{"compound": "bare Mo(110) versus hydroxylated monoclinic ZrO2(-111), with 4.5 bridging OH per nm²", "system": "initial uptake of MoO2Cl2 after the inhibitor butylphosphonic acid (100 Pa; a layer with a one-molecule gap in each cell wherever it stays), precursor at 10 Pa", "method": "transition-state theory on rev-vdW-DF2//r2SCAN+rVV10 (no better than guessing on published processes)", "remark": "this method missed its lab check on sticking probabilities; first steps on ideal surfaces, not a film's selectivity; this approach missed its lab check on selectivity; uptake on ZrO2 is rough", "log10 of the uptake rate ratio of Mo(110) to ZrO₂ at 250 °C": -2.5}